First-principles data

Calculations on CdZn3Se4 (space group P-4m2) with r2SCAN+rVV10 yield a distance to the next valence band of 0.00 eV.

Calculations on GeRh2SiSr2 (space group P4mm) with r2SCAN+rVV10 yield a nearest neighbours (Rh–Si) of 2.36 Å, a nearest neighbours (Rh–Ge) of 2.46 Å, a nearest neighbours (Sr–Ge) of 3.20 Å and a nearest neighbours (Sr–Si) of 3.25 Å.

Calculations on YHfCo4 (space group F-43m) with r2SCAN + spin-orbit coupling yield a spin magnetisation of 0.50 T.

Calculations on Ba2Cu2Se5Th (space group C2/m) with r2SCAN+rVV10 yield an electron mass (along b) of 0.42 m_e, an electron mass (along [10−1]) of 0.44 m_e and an electron mass (at 23° from [101]) of 1.2 m_e.